Calculated properties

Q: What does LAK + Landauer transport give for silver at a coherent Σ3 (111)[1-10] twin boundary in face-centered cubic copper (replacing Cu, 6.02 solute atoms per nm²) (remark: the same calculation in r2SCAN missed its lab check on pure metals' clean boundaries; the solute hardly binds there; the solute's site lies off the boundary plane; may not be converged)?
A: The specific resistance added to the clean boundary's is 0.0626 fΩ m², the specific resistance is 0.0883 fΩ m², the mean electron reflection probability is 8.96 % and the Landauer conductance per area is 1.015 ×10¹⁵ S/m².

Q: What does r²SCAN + Landauer transport give for O at the Σ3 STGB (boundary plane (111), tilt axis [1-10]) in bcc Mo (interstitial, 2.91 solute atoms/nm²) (remark: this method missed its lab check on pure metals' clean boundaries; may not be converged)?
A: The specific resistance added to the clean boundary's is -0.006 fΩ m², the specific resistance is 0.778 fΩ m², the mean electron reflection probability is 48.5 % and the Landauer conductance per area is 0.6237 ×10¹⁵ S/m².

Task: estimate the LAK + Landauer transport result for the Ni-decorated (10-12)[1-210] symmetric tilt grain boundary in hcp Ru (replacing Ru, 1.46 solute atoms per nm²) (remark: the same calculation in r2SCAN missed its lab check on pure metals' clean boundaries; may not be converged).
Answer: specific resistance added to the clean boundary's -0.025 fΩ m², specific resistance 0.525 fΩ m², mean electron reflection probability 47.9 % and Landauer conductance per area 0.9115 ×10¹⁵ S/m²